In₂ZnHf (P4/mmm) by WC -> bulk modulus B 100 GPa
MgAgAs-type PtTiGe, uniaxial [001] strain of +2%, laterally clamped by r2SCAN -> strain energy per atom 4.538 meV/atom, uniaxial tensile stress (negative in compression) 4.303 GPa
In₃AuBa₂ (Cm) by r2SCAN+SOC -> volume 30.9 Å3/atom
Al₄PtIr (C2/m) by optB88-vdW -> volume 14.7 Å3/atom
Sr2SnF8 (C2/m) by MS2 -> calculated Eg 5.14 eV
Al₃GaAs₃Sb (P3m1), (0001) biaxial strain, ε = +1.2% by HSE06 -> calculated Eg 0.81 eV
wurtzite-derived Mg₂SbN₃ by r2SCANh -> calculated Eg 2.64 eV
SnCrO₂ (P6₃/mmc) by HISS -> volume 13.1 Å3/atom
RbLiSnCl6 (P312), -1.6% biaxial strain in the (0001) plane by HSE06 -> calculated Eg 4.49 eV
SnSi₂ (I4₁/amd), (110) biaxial strain, ε = -0.8% by PBEsol -> strain energy per atom 1.227 meV/atom, ⟨σ∥⟩ (tension positive) -0.961 GPa
γ′-Co₃Ti, (110) biaxial strain, ε = +1.2% by MEAM (force field) (remark: without LO-TO splitting) -> maximum zone-center phonon frequency (no LO-TO splitting) 281 cm^-1
Sr3Sc2O5S (P4/mmm) by LDA -> ⟨ε∞⟩ 4.692, directionally averaged long-wavelength refractive index 2.166, birefringence (ne − no) -0.011
Sn₃IrLa (I4mm) by LDA -> volume 24.2 Å3/atom
CuMoTiZr (F-43m) by PBEsol (remark: without LO-TO splitting) -> maximum zone-center phonon frequency (no LO-TO splitting) 237 cm^-1
SnZnBeSiP₄ (I-4), using the BeCdSnSiP₄ cell parameters by r2SCAN -> static εr 12.0
CuTi2SbP2 (Pmm2) by PBEsol -> calculated Eg 0.00 eV
Be₇CdS₅Se₃ (P3m1) by r2SCAN -> volume 16.7 Å3/atom
HfTa2W3 (P-3m1), on the lattice of TiTa2W3 by r2SCAN -> 300 K lattice-scattering resistivity in the basal plane 15.02 micro-ohm cm, phonon-limited electrical resistivity ρc at 300 K 18.74 micro-ohm cm, electron-phonon coupling constant λ 0.626, 300 K electron mean free path 5.254 nm
Mo₄W₅ (I4/mmm), (100) biaxial strain, ε = -3% by HISS -> volume 14.9 Å3/atom
LuMgNO (P4/mmm) by LDA -> calculated Eg 0.61 eV
RbC₂O₂ (C2/m) by PBEsol -> lowest Γ-point phonon frequency excluding acoustic modes (imaginary reported as negative) 63.98 cm^-1, ⟨ε∞⟩ 2.664, directionally averaged long-wavelength refractive index 1.632
ZnBa₂H₆ (P-3m1), (0001) biaxial strain, ε = +2.4% by r2SCAN (remark: without LO-TO splitting) -> maximum zone-center phonon frequency (no LO-TO splitting) 1190 cm^-1
AuLaO₂ (R-3m), (0001) biaxial strain, ε = +0.5% by HSE06 -> calculated Eg 3.70 eV
Ca₂SSe (P4/mmm), (001) biaxial strain, ε = -1.5% by LAK -> calculated lowest direct band-gap energy E_dir 2.893 eV